DFT results

The reaction O-H* + O-SiCl3* → (O)2SiCl2* + HCl (later ligand exchange; following O-H* + SiCl4 → O-SiCl3* + HCl; the grafted Si is bonded to two O and one OH of the surface) on hydroxylated monoclinic HfO2(001), with 7.6 bridging OH per nm² (1.06 nm² cell) was studied in HSE06-D3(BJ)//r2SCAN+rVV10 (remark: r2SCAN+rVV10 missed its lab check on barriers; the forward barrier counts from a state in which a bond has already changed), where its E_a from an intermediate equals 0.95 eV, its barrier for the reverse step from an intermediate equals 0.94 eV and its effective barrier with desorption included (largest climb from any state to a later one along the reaction path) equals 1.10 eV. The etch step (*O)3Si(OH) + HF(g) → (*O)3SiF + H2O(g) (HF replacing OH) on a-SiO2 surface, OH coverage 4.1 nm⁻² (Si site, starting Si-O bonds (Å): 1.60, 1.63, 1.64, 1.64, cell 1.45 nm²) was studied in r2SCAN+rVV10 (remark: this method missed its lab check on barriers; one patch of a glass that a learned potential made; one site of one small amorphous model; the surface is metastable, as it has a lower form), where its intrinsic activation energy (relative to the adsorbed reactant) equals 1.31 eV.